Computed values

| formula | functional | remark | result |
|---|---|---|---|
| vapor-phase oxidative addition (OA) step PtCl2(CO)2 + H2S → PtH(SH)Cl2(CO)2 | PBE0-D3(BJ)//ωB97X-D3(BJ) | the same calculation in ωB97M-V missed its lab check on transition metals' reaction enthalpies | reaction enthalpy at 298 K 106.3 kJ/mol |
| the gas-phase oxidative addition PtCl2(CO) + HBr → PtHBrCl2(CO) | r2SCAN-D4//ωB97X-D3(BJ) | the same calculation in ωB97M-V missed its lab check on transition metals' reaction enthalpies | reaction enthalpy at 298 K -39.0 kJ/mol |
| vapor-phase oxidative addition (OA) step RhCl(CO) + HBr → RhHBrCl(CO) | CCSD(T)//ωB97X-D3(BJ) | the same calculation in ωB97M-V missed its lab check on transition metals' reaction enthalpies | reaction enthalpy at 298 K -126.6 kJ/mol |
| the gas-phase abstraction Ta(CH3)3Cl2 + Br → Ta(CH2)(CH3)2Cl2 + HBr | ωB97M-V//ωB97X-D3(BJ) | this method missed its lab check on transition metals' reaction enthalpies | reaction enthalpy at 298 K 48.7 kJ/mol; Gibbs energy of reaction at 100 °C and 1 bar 33.5 kJ/mol; Gibbs energy of reaction at 200 °C and 1 bar 29.2 kJ/mol; Gibbs energy of reaction at 300 °C and 1 bar 24.8 kJ/mol; Gibbs energy of reaction at 400 °C and 1 bar 20.3 kJ/mol |
| gas-phase protolysis TiCpCl3 + HI → TiCl3I + CpH | ωB97M-V//ωB97X-D3(BJ) | this method missed its lab check on transition metals' reaction enthalpies | reaction enthalpy at 298 K 49.1 kJ/mol; Gibbs energy of reaction at 100 °C and 1 bar 41.7 kJ/mol; Gibbs energy of reaction at 200 °C and 1 bar 40.1 kJ/mol; Gibbs energy of reaction at 300 °C and 1 bar 38.7 kJ/mol; Gibbs energy of reaction at 400 °C and 1 bar 37.5 kJ/mol |
| Si(CH2)(CH3)3 + CH4 abstraction channel of the gas-phase Si(CH3)4 + CH3 reaction | CCSD(T)//ωB97X-D3(BJ) | - | reaction enthalpy at 298 K -13.7 kJ/mol |
| gas-phase abstraction Si(CH3)3(N(CH3)2) + NH2 → Si(CH3)3(N(CH2)(CH3)) + NH3 | ωB97M-V//ωB97X-D3(BJ) | - | reaction enthalpy at 298 K -69.9 kJ/mol; Gibbs energy of reaction at 100 °C and 1 bar -73.0 kJ/mol; Gibbs energy of reaction at 200 °C and 1 bar -74.0 kJ/mol; Gibbs energy of reaction at 300 °C and 1 bar -75.0 kJ/mol; Gibbs energy of reaction at 400 °C and 1 bar -76.1 kJ/mol |
| the gas-phase ligand exchange Co(CH2CHCH2)(CO)3 + AlH(CH3)2 → CoH(CO)3 + Al(CH2CHCH2)(CH3)2 | PBE0-D3(BJ)//ωB97X-D3(BJ) | not checked against measurements | reaction enthalpy at 298 K 46.8 kJ/mol |
| gas-phase proton-transfer reaction HfCl3F + HF → HfCl2F2 + HCl | ωB97M-V//ωB97X-D3(BJ) | this method missed its lab check on transition metals' reaction enthalpies | reaction enthalpy at 298 K -24.8 kJ/mol; Gibbs energy of reaction at 100 °C and 1 bar -27.6 kJ/mol; Gibbs energy of reaction at 200 °C and 1 bar -28.5 kJ/mol; Gibbs energy of reaction at 300 °C and 1 bar -29.4 kJ/mol; Gibbs energy of reaction at 400 °C and 1 bar -30.3 kJ/mol |
| exchange reaction Nb(CH3)Cl4(g) + Al(CH3)3(g) → Nb(CH3)2Cl3(g) + Al(CH3)2Cl(g) | ωB97M-V//ωB97X-D3(BJ) | not checked against measurements | reaction enthalpy at 298 K -47.0 kJ/mol; Gibbs energy of reaction at 100 °C and 1 bar -47.8 kJ/mol; Gibbs energy of reaction at 200 °C and 1 bar -48.7 kJ/mol; Gibbs energy of reaction at 300 °C and 1 bar -49.7 kJ/mol; Gibbs energy of reaction at 400 °C and 1 bar -50.8 kJ/mol |
| gas-phase proton-transfer reaction RhCl3 + H2O2 → Rh(OOH)Cl2 + HCl | CCSD(T)//ωB97X-D3(BJ) | the same calculation in ωB97M-V missed its lab check on transition metals' reaction enthalpies; a ground state's spin is unsure | reaction enthalpy at 298 K -15.3 kJ/mol |
| gas-phase protolysis WH2Cp2 + PH3 → WH(PH2)Cp2 + H2 | PBE0-D3(BJ)//ωB97X-D3(BJ) | the same calculation in ωB97M-V missed its lab check on transition metals' reaction enthalpies | reaction enthalpy at 298 K -3.8 kJ/mol |
| gas-phase ligand exchange WO2Cl2 + CH3CH(CH3)OH → WO2(CH3CH(CH3)O)Cl + HCl | ωB97M-V//ωB97X-D3(BJ) | this method missed its lab check on transition metals' reaction enthalpies | reaction enthalpy at 298 K -12.0 kJ/mol; Gibbs energy of reaction at 100 °C and 1 bar -1.3 kJ/mol; Gibbs energy of reaction at 200 °C and 1 bar 2.3 kJ/mol; Gibbs energy of reaction at 300 °C and 1 bar 5.8 kJ/mol; Gibbs energy of reaction at 400 °C and 1 bar 9.4 kJ/mol |
| silyl-transfer reaction SiH2I2 + SiH2Cl2 → SiH2ISiHCl2 + HI in the gas phase | PW6B95-D3(BJ)//ωB97X-D3(BJ) | not checked against measurements | reaction enthalpy at 298 K 73.9 kJ/mol |
| gas-phase SnCl2 + (CH3)2NNH2 ⟶ Sn(CH3N(CH3)NH)Cl + HCl | PBE0-D3(BJ)//ωB97X-D3(BJ) | - | reaction enthalpy at 298 K 72.1 kJ/mol |
| formation of Al(SiHClCH3)(CH3)Cl from Al(CH3)2Cl and SiHCl via gas-phase insertion | r2SCAN-D4//ωB97X-D3(BJ) | - | reaction enthalpy at 298 K -203.8 kJ/mol |